Q: What does PBEsol+SOC give for Br₄CuNa₂ [Cmmm, no. 65]?
A: The near-Fermi-level density of states (DOS, window half-width ≈ 0.2 eV) is 0.506 states/eV per atom, the largest on-site spin moment is 0.441 μB and the maximum absolute m_orb over all atomic sites is 0.031 μB.